Formula & Symmetry & Case & Theory & Remark & Result \\
\hline
NbIr3 & Pm-3m & Pb substituting for Ir, 1 in 24 & r²SCAN & - & substitution energy 3.06 eV \\
CrPd$_{9}$Ag$_{2}$ & P4/mmm, #123 & substitutional Fe on the Cr site (FeCr), 1/4 substitution & r²SCAN & not the ground state; doubtful & net spin moment of the cell 16.34 μB \\
La$_{6}$SnP$_{2}$Se$_{3}$ & P$\bar{1}$, #2 & - & AM05 & - & density of states within about 0.4 eV of the Fermi level 0.384 states/eV per atom \\
Ru$_{4}$FeGa$_{5}$ & P4/mmm, #123 & (1 1 0) slab, 4.2 Å thick film & HSE06 & - & magnetic moment 0.64 μB/atom \\